First-principles data

When the reaction O-Ti(OEt)3* + H2O → O-Ti(OH)(OEt)2* + EtOH (co-reactant's ligand exchange; following O-H* + Ti(OEt)4 → O-Ti(OEt)3* + EtOH; the grafted Ti is bonded to one O of the surface) on α-cristobalite SiO2(101) with a single-silanol density of 4.9 nm⁻² (simulation box cross-sectional area: 1.63 nm2) is calculated with transition-state theory on r2SCAN+rVV10 (remark: this method missed its lab check on barriers; the products lie above the transition state), the log10 of the rate constant (s⁻¹) for reaction from the adsorbed state at 100 °C is 10.3, the log10 of the rate constant (s⁻¹) for reaction from the adsorbed state at 200 °C is 10.8, the log10 of the rate constant (s⁻¹) for reaction from the adsorbed state at 300 °C is 11.1 and the log10 of the rate constant (s⁻¹) for reaction from the adsorbed state at 400 °C is 11.3.